First-principles data

Formula; Symmetry; System; Method; Computed band gap [eV]; experiment
monoclinic BaSrTi2O6; Cm, No. 8; -; PBEsol; 2.12; Ba0.5Sr0.5TiO3 (alloy, Pm-3m): optical gap = 3.05 eV (film, spin-coated at 5500 rpm on Si(100), annealed 850 C, reflectance Tauc plot)
Ga2In2SeTe5; -; two-dimensional structure; HSE06; 0.97; -
cubic K2SnCl6; Fm-3m, No. 225; pressure: 1 GPa; HSEsol; 3.52; -
trigonal ordered Hg0.25Zn0.75Te; P3m1, No. 156; -; HSE06@PBE; 1.00; -